Computed values

We ran Boltzmann equation in the hybrid HSE06 on Pt2TiO6 (C2/m, monoclinic) (temperature: 300) and found that its mean lattice thermal conductivity at 300 K by the Boltzmann equation in HSE06 is 18.51 W/(m K), its lattice thermal conductivity in its worst direction at 300 K by the Boltzmann equation in HSE06 is 4.98 W/(m K), its ratio of the best direction's lattice thermal conductivity to the worst's at 300 K by the Boltzmann equation in HSE06 is 8.08, its mean width of the phonons, as a share of their frequency, at 300 K by the Boltzmann equation in HSE06 is 3.37 % and its share of the lattice thermal conductivity that is tunnelling between modes at 300 K by the Boltzmann equation in HSE06 is 2.71 %. We ran r2SCAN+rVV10 on Ta2NiS6 (P-3m1, trigonal) and found that its volume is 18.5 Å³ per atom. We ran hybrid DFT (HSE06) on Ag3Ge5As2P4 (I-42m) and found that its computed least direct gap is 0.95 eV. When HgCd2ZnSe4 (I-4) is calculated with hybrid DFT (HSE06), the computed band gap is 1.24 eV. We ran the Bethe-Salpeter equation (on r2SCAN's bands, from G0W0's gap) on MoO3 (R3c, rhombohedral) (gap: G0W0) and found that its computed photon energy of the first bright exciton (counted from G0W0's gap) is 3.57 eV. When ZnGaO(BO3) (Pnma, orthorhombic) is calculated with DFT (r2SCAN), the bulk modulus is 174 GPa. We ran DFT (r2SCAN) on a Zr2CS MAX phase(10-10) slab and found that its work function is 3.37 eV. We ran DFT-PBEsol on α-Zn3(PO4)2 and found that its formation energy is -1.99 eV per atom. In experiments on Zn3(PO4)2 (phase not stated), the formation enthalpy is -2892 kJ/mol (298 K).